compound & space group & system & method & remark & result \\
\hline
3C-silicon carbide & #216 & point defect Ta$_{C}$, charge +3, Ta relaxed off the site, like an interstitial beside a vacancy, no free-carrier scattering, 1e20 defects/cm³ & PBEsol (partly with r2SCAN force constants) + T-matrix and Boltzmann transport & the same calculation in r2SCAN missed its lab check on dopants that give free carriers & mean phonon-defect scattering rate from the mass change alone (2 THz) 4.6 ns⁻¹; mean phonon-defect scattering rate from the mass change alone (3 THz) 67 ns⁻¹; mean phonon-defect scattering rate from the mass change alone (4 THz) 770 ns⁻¹; mean phonon-defect scattering rate from the mass change alone (6 THz) 120 ns⁻¹; mean phonon-defect scattering rate from the mass change alone (8 THz) 66 ns⁻¹; mean phonon-defect scattering rate from the mass change alone (12 THz) 94 ns⁻¹ \\
monoclinic hafnia & - & point defect Y$_{Hf}$, charge -1, no free-carrier scattering, 1e20 defects/cm³ & r2SCAN + T-matrix and Boltzmann transport & this method missed its lab check on dopants that give free carriers; the host's anharmonic force constants fit less well than usual & mean phonon-defect scattering rate from the mass change alone (1.5 THz) 0.29 ns⁻¹; mean phonon-defect scattering rate from the mass change alone (2 THz) 0.95 ns⁻¹; mean phonon-defect scattering rate from the mass change alone (3 THz) 6.5 ns⁻¹; mean phonon-defect scattering rate from the mass change alone (4 THz) 26 ns⁻¹; mean phonon-defect scattering rate from the mass change alone (6 THz) 39 ns⁻¹; mean phonon-defect scattering rate from the mass change alone (8 THz) 49 ns⁻¹ \\
zinc-blende GeSi & F-43m & B on Ge's site, ordered model, charge -1, no free-carrier scattering, 1e20 defects/cm³ & PBEsol (partly with r2SCAN force constants) + T-matrix and Boltzmann transport & the same calculation in r2SCAN missed its lab check on dopants that give free carriers; the real, disordered material conducts heat much less well & mean phonon-defect scattering rate from the mass change alone (0.5 THz) 0.0085 ns⁻¹; mean phonon-defect scattering rate from the mass change alone (1 THz) 0.13 ns⁻¹; mean phonon-defect scattering rate from the mass change alone (1.5 THz) 0.69 ns⁻¹; mean phonon-defect scattering rate from the mass change alone (2 THz) 2.6 ns⁻¹; mean phonon-defect scattering rate from the mass change alone (3 THz) 26 ns⁻¹; mean phonon-defect scattering rate from the mass change alone (4 THz) 61 ns⁻¹ \\
gallium antimonide-I & - & point defect Te$_{Sb}$, charge +1, no free-carrier scattering, 1e20 defects/cm³ & r2SCAN + T-matrix and Boltzmann transport & this method missed its lab check on dopants that give free carriers & mean phonon-defect scattering rate from the mass change alone (0.5 THz) 0.00013 ns⁻¹; mean phonon-defect scattering rate from the mass change alone (1 THz) 0.0031 ns⁻¹; mean phonon-defect scattering rate from the mass change alone (1.5 THz) 0.049 ns⁻¹; mean phonon-defect scattering rate from the mass change alone (2 THz) 0.11 ns⁻¹; mean phonon-defect scattering rate from the mass change alone (3 THz) 0.029 ns⁻¹ \\
beta-gallium(III) oxide & - & point defect N$_{O}$, threefold (two tetrahedral Ga neighbors) O site, charge -1, no free-carrier scattering, 1e20 defects/cm³ & r2SCAN + T-matrix and Boltzmann transport & this method missed its lab check on dopants that give free carriers & mean phonon-defect scattering rate from the mass change alone (1.5 THz) 0.00029 ns⁻¹; mean phonon-defect scattering rate from the mass change alone (2 THz) 0.0010 ns⁻¹; mean phonon-defect scattering rate from the mass change alone (3 THz) 0.0050 ns⁻¹; mean phonon-defect scattering rate from the mass change alone (4 THz) 0.019 ns⁻¹; mean phonon-defect scattering rate from the mass change alone (6 THz) 0.92 ns⁻¹ \\
rutile GeO2 & P42/mnm & S on O's site, neutral, 1e20 defects/cm³ & PBEsol (partly with r2SCAN force constants) + T-matrix and Boltzmann transport & the same calculation in r2SCAN missed its lab check & mean phonon-defect scattering rate from the mass change alone (1.5 THz) 0.0096 ns⁻¹; mean phonon-defect scattering rate from the mass change alone (2 THz) 0.030 ns⁻¹; mean phonon-defect scattering rate from the mass change alone (3 THz) 0.16 ns⁻¹; mean phonon-defect scattering rate from the mass change alone (4 THz) 0.53 ns⁻¹; mean phonon-defect scattering rate from the mass change alone (6 THz) 17 ns⁻¹; mean phonon-defect scattering rate from the mass change alone (8 THz) 18 ns⁻¹ \\
ZnInGaO$_4$ (indium gallium zinc oxide) & #160 & vanadium dopant on a Zn site, ordered model, charge +3, no free-carrier scattering, 1e20 defects/cm³ & HSE06 (partly with r2SCAN force constants) + T-matrix and Boltzmann transport & the same calculation in r2SCAN missed its lab check on dopants that give free carriers; the real, disordered material conducts heat much less well & mean phonon-defect scattering rate from the mass change alone (0.5 THz) 0.00023 ns⁻¹; mean phonon-defect scattering rate from the mass change alone (1 THz) 0.0039 ns⁻¹; mean phonon-defect scattering rate from the mass change alone (1.5 THz) 0.021 ns⁻¹; mean phonon-defect scattering rate from the mass change alone (2 THz) 0.080 ns⁻¹; mean phonon-defect scattering rate from the mass change alone (3 THz) 1.1 ns⁻¹; mean phonon-defect scattering rate from the mass change alone (4 THz) 4.3 ns⁻¹ \\
cubic gallium arsenide & - & point defect B$_{As}$, charge -2, no free-carrier scattering, 1e20 defects/cm³ & PBEsol (partly with r2SCAN force constants) + T-matrix and Boltzmann transport & the same calculation in r2SCAN missed its lab check on dopants that give free carriers & mean phonon-defect scattering rate from the mass change alone (0.5 THz) 0.011 ns⁻¹; mean phonon-defect scattering rate from the mass change alone (1 THz) 0.19 ns⁻¹; mean phonon-defect scattering rate from the mass change alone (1.5 THz) 1.2 ns⁻¹; mean phonon-defect scattering rate from the mass change alone (2 THz) 6.2 ns⁻¹; mean phonon-defect scattering rate from the mass change alone (3 THz) 26 ns⁻¹; mean phonon-defect scattering rate from the mass change alone (4 THz) 7.8 ns⁻¹ \\
wurtzite aluminum nitride & - & point defect Ba$_{Al}$, charge -1, no free-carrier scattering, 1e20 defects/cm³ & PBEsol (partly with r2SCAN force constants) + T-matrix and Boltzmann transport & the same calculation in r2SCAN missed its lab check on dopants that give free carriers; from a small supercell, whose images affect the defect strongly & mean phonon-defect scattering rate from the mass change alone (2 THz) 3.6 ns⁻¹; mean phonon-defect scattering rate from the mass change alone (3 THz) 42 ns⁻¹; mean phonon-defect scattering rate from the mass change alone (4 THz) 370 ns⁻¹; mean phonon-defect scattering rate from the mass change alone (6 THz) 92 ns⁻¹; mean phonon-defect scattering rate from the mass change alone (8 THz) 65 ns⁻¹; mean phonon-defect scattering rate from the mass change alone (12 THz) 68 ns⁻¹ \\
cubic diamond (carbon) & - & point defect Sc$_{C}$, charge +1, no free-carrier scattering, 1e20 defects/cm³ & PBEsol (partly with r2SCAN force constants) + T-matrix and Boltzmann transport & the same calculation in r2SCAN missed its lab check on dopants that give free carriers; rough, as its electronic state depends on the k-points; rough, as it relaxed to another structure than r2SCAN's; that move may be an artifact of one k-point; rough, as its distortion may be an artifact of one k-point & mean phonon-defect scattering rate from the mass change alone (4 THz) 0.40 ns⁻¹; mean phonon-defect scattering rate from the mass change alone (6 THz) 2.8 ns⁻¹; mean phonon-defect scattering rate from the mass change alone (8 THz) 14 ns⁻¹; mean phonon-defect scattering rate from the mass change alone (12 THz) 260 ns⁻¹; mean phonon-defect scattering rate from the mass change alone (16 THz) 99 ns⁻¹; mean phonon-defect scattering rate from the mass change alone (24 THz) 73 ns⁻¹ \\
β-silicon nitride & - & point defect B$_{N}$, 2c (on the threefold axis) N site, neutral, B relaxed off the site, 1e20 defects/cm³ & HSE06 (partly with r2SCAN force constants) + T-matrix and Boltzmann transport & the same calculation in r2SCAN missed its lab check; this method makes the pure crystal's conductivity far too high & mean phonon-defect scattering rate from the mass change alone (2 THz) 0.0016 ns⁻¹; mean phonon-defect scattering rate from the mass change alone (3 THz) 0.011 ns⁻¹; mean phonon-defect scattering rate from the mass change alone (4 THz) 0.022 ns⁻¹; mean phonon-defect scattering rate from the mass change alone (6 THz) 0.16 ns⁻¹; mean phonon-defect scattering rate from the mass change alone (8 THz) 0.86 ns⁻¹; mean phonon-defect scattering rate from the mass change alone (12 THz) 5.7 ns⁻¹ \\
wurtzite zinc oxide & - & point defect Fe$_{Zn}$, charge +1, 5 unpaired electrons, no free-carrier scattering, 1e20 defects/cm³ & HSE06 (partly with r2SCAN force constants) + T-matrix and Boltzmann transport & the same calculation in r2SCAN missed its lab check on dopants that give free carriers; leaves out scattering by the defect's spin or reorientation & mean phonon-defect scattering rate from the mass change alone (1.5 THz) 0.018 ns⁻¹; mean phonon-defect scattering rate from the mass change alone (2 THz) 0.062 ns⁻¹; mean phonon-defect scattering rate from the mass change alone (3 THz) 0.76 ns⁻¹; mean phonon-defect scattering rate from the mass change alone (4 THz) 1.8 ns⁻¹ \\
cubic BAs & F-43m & Be on B's site, charge -1, no free-carrier scattering, 1e20 defects/cm³ & PBEsol (partly with r2SCAN force constants) + T-matrix and Boltzmann transport & the same calculation in r2SCAN missed its lab check on dopants that give free carriers & mean phonon-defect scattering rate from the mass change alone (1.5 THz) 0.00014 ns⁻¹; mean phonon-defect scattering rate from the mass change alone (2 THz) 0.00046 ns⁻¹; mean phonon-defect scattering rate from the mass change alone (3 THz) 0.0027 ns⁻¹; mean phonon-defect scattering rate from the mass change alone (4 THz) 0.014 ns⁻¹; mean phonon-defect scattering rate from the mass change alone (6 THz) 0.030 ns⁻¹; mean phonon-defect scattering rate from the mass change alone (8 THz) 0.0055 ns⁻¹ \\
diamond cubic silicon & - & point defect S$_{Si}$, charge +2, no free-carrier scattering, 1e20 defects/cm³ & HSE06 (partly with r2SCAN force constants) + T-matrix and Boltzmann transport & the same calculation in r2SCAN missed its lab check on dopants that give free carriers; from a small supercell, whose images affect the defect strongly & mean phonon-defect scattering rate from the mass change alone (1 THz) 0.00052 ns⁻¹; mean phonon-defect scattering rate from the mass change alone (1.5 THz) 0.0029 ns⁻¹; mean phonon-defect scattering rate from the mass change alone (2 THz) 0.010 ns⁻¹; mean phonon-defect scattering rate from the mass change alone (3 THz) 0.087 ns⁻¹; mean phonon-defect scattering rate from the mass change alone (4 THz) 0.63 ns⁻¹; mean phonon-defect scattering rate from the mass change alone (6 THz) 0.98 ns⁻¹ \\
hexagonal gallium nitride & - & point defect S$_{N}$, charge +1, no free-carrier scattering, 1e20 defects/cm³ & r2SCAN + T-matrix and Boltzmann transport & this method missed its lab check on dopants that give free carriers & mean phonon-defect scattering rate from the mass change alone (1 THz) 0.0030 ns⁻¹; mean phonon-defect scattering rate from the mass change alone (1.5 THz) 0.015 ns⁻¹; mean phonon-defect scattering rate from the mass change alone (2 THz) 0.049 ns⁻¹; mean phonon-defect scattering rate from the mass change alone (3 THz) 0.27 ns⁻¹; mean phonon-defect scattering rate from the mass change alone (4 THz) 1.2 ns⁻¹; mean phonon-defect scattering rate from the mass change alone (6 THz) 1.4 ns⁻¹ \\
bixbyite indium(III) oxide & - & point defect F$_{O}$, charge +1, no free-carrier scattering, 1e20 defects/cm³ & PBEsol (partly with r2SCAN force constants) + T-matrix and Boltzmann transport & the same calculation in r2SCAN missed its lab check on dopants that give free carriers; the change in the bonds probably reaches beyond the atoms calculated & mean phonon-defect scattering rate from the mass change alone (0.5 THz) 1.1e-05 ns⁻¹; mean phonon-defect scattering rate from the mass change alone (1 THz) 0.00017 ns⁻¹; mean phonon-defect scattering rate from the mass change alone (1.5 THz) 0.00086 ns⁻¹; mean phonon-defect scattering rate from the mass change alone (2 THz) 0.0027 ns⁻¹; mean phonon-defect scattering rate from the mass change alone (3 THz) 0.0089 ns⁻¹; mean phonon-defect scattering rate from the mass change alone (4 THz) 0.011 ns⁻¹ \\